Calculated properties

| compound | case | method | remark | initial-state ΔBE(O 1s) vs. the O mean in the defect-free film [eV] |
|---|---|---|---|---|
| amorphous oxide with a metal composition of In:Ga:Zn = 1:3:2 | O atom (neighbours Ga at 1.83 Å (which has 4 O), Ga at 1.83 Å (4 O), Zn at 1.92 Å (4 O)), defect-free, quenched sample 8 | r2SCAN meta-GGA | not checked against measurements; a learned potential made the glass | -0.03 |